First-principles data

| crystal | symmetry | system | measured | theory | result |
|---|---|---|---|---|---|
| CuAlTiSe$_4$ | I-4, no. 82 | - | - | PBEsol | ΔE$_f$ -0.69 eV atom⁻¹ |
| B31 nickel monosilicide | - | sheared by +6.75% between the [001] and [010] axes | unstrained NiSi (Pnma): band gap = 0 eV (metallic, no gap) | r²SCAN+rVV10 | calculated E$_g$ 0.00 eV |